{"compound": "MoSi3C4", "space_group": "Cm", "system": "(010) surface, t_film = 7.7 Å", "method": "LDA", "calculated band-gap energy [eV]": 0.00}
{"compound": "Ti7PtAg4 intermetallic", "space_group": "C2/m", "method": "LDA", "calculated band-gap energy [eV]": 0.00}
{"compound": "Ba3O", "space_group": "Cmme", "system": "(110) surface, 6.0 Å film", "method": "TM", "calculated band-gap energy [eV]": 0.00}
{"compound": "VW3Cr4 intermetallic", "space_group": "P4/mmm", "method": "r²SCAN", "calculated band-gap energy [eV]": 0.00}